the gas-phase oxidative addition PtCl2(CO) + CH4 → PtH(CH3)Cl2(CO) | transition-state theory with Eckart tunneling on ωB97M-V//ωB97X-D3(BJ) (remark: this method missed its lab check on rates; may be far slower at low pressure) | log10 k at 100 °C (high-pressure limit, k in cm³ molecule⁻¹ s⁻¹) -19.2 | log10 k at 200 °C (high-pressure limit, k in cm³ molecule⁻¹ s⁻¹) -17.8 | log10 k at 300 °C (high-pressure limit, k in cm³ molecule⁻¹ s⁻¹) -16.8 | log10 k at 400 °C (high-pressure limit, k in cm³ molecule⁻¹ s⁻¹) -16.1
amorphous Si<sub>3</sub>N<sub>4</sub> with 4.3 NH<sub>2</sub> and 4.3 NH per 100 Å² of surface, reaction NH2* + EtOH → OEt* + NH3 (EtOH = ethanol), cell footprint 1.16 nm² | optB88-vdW//r2SCAN+rVV10 (remark: not checked against measurements; its edge-sharing tetrahedra may be unusually reactive; one patch of a glass that a learned potential made; the slab has a lower form) | adsorbed-product state energy with respect to the isolated reactants -1.29 eV | ΔE<sub>r</sub> for non-interacting reactants going to non-interacting products -0.76 eV | ΔE<sub>des</sub> (gaseous product) 0.53 eV
scandium trialuminide (Al<sub>3</sub>Sc) (space group Pm-3m), Co diffusion via vacancies, occupying the Al lattice site, associated with a missing Al atom | DFT-r2SCAN (remark: not checked against measurements; activation energies built on it missed their lab check) | migration energy for three-dimensional diffusion 1.39 eV | E<sub>saddle</sub>,max (solute hops) − E<sub>min</sub> (solute–vacancy pair) 1.39 eV
gas-phase reaction Ta(NEt)(OiPr)3 → Ta(NEt)H(OiPr)2 + Me2CO | r2SCAN-D4//PBE0-D3(BJ) (remark: not checked against measurements; the saddle lies below the separated products) | enthalpy of activation at 298 K (one step) 184.0 kJ/mol
polar AbA BcB configuration of parallel bilayer WSe<sub>2</sub>, strain: +1% biaxial, stacking order: bottom → top, anions: uppercase | rev-vdW-DF2 (remark: not checked against measurements; sensitive to the choice of valence shells) | interlayer distance between facing atomic planes 3.168 Å
surface reaction Si<sub>3</sub>H<sub>8</sub>* → SiH<sub>3</sub>SiH<sub>2</sub>* + SiH<sub>3</sub>* on the Si termination of TiSi(210) indexed with b < c < a | harmonic transition-state theory on rev-vdW-DF2 (remark: this method missed its lab check on barriers; it probably has a faster way to split) | common logarithm of the rate constant of the back reaction in s⁻¹ per site, at 300 °C and unit coverages 6.6 | log10 of the reactive sticking coefficient at 300 °C 0.0
elementary step cyclo[CH<sub>2</sub>CH<sub>2</sub>CH<sub>2</sub>CH<sub>2</sub>CH<sub>2</sub>CH<sub>2</sub>]* → cyclo[CH<sub>2</sub>CH<sub>2</sub>CH<sub>2</sub>CH<sub>2</sub>CH<sub>2</sub>CH]* + H* on the Ru(10-15) surface | harmonic transition-state theory on RPBE//rev-vdW-DF2 (remark: the reactant is unbound in this method, so this means little) | log₁₀ of the forward rate constant k<sub>f</sub> (s⁻¹) at 200 °C 6.5 | log₁₀ of the forward rate constant k<sub>f</sub> (s⁻¹) at 300 °C 7.5 | log₁₀ of the forward rate constant k<sub>f</sub> (s⁻¹) at 400 °C 8.3
interstitial H defect in the near-interface region of a HfO<sub>2</sub>/SiO<sub>2</sub>/Si<sub>0.75</sub>Ge<sub>0.25</sub>(001) stack with the Si<sub>0.75</sub>Ge<sub>0.25</sub> strained to match Si, in Si<sub>0.75</sub>Ge<sub>0.25</sub>, 0.5 Å from the lower Si<sub>0.75</sub>Ge<sub>0.25</sub>(001)/SiO<sub>2</sub> interface (no. 4), bonded to 1 Si for q = +1 and 1 Si for q = -1 | HISS (remark: one site in one model; the same calculation in HSE06 missed its lab check) | effective correlation energy U_eff at charge state 0 -0.33 eV